Simulation summary

- K2HOCl (space group P21/m): LDA V/N 18.8 Å^3/atom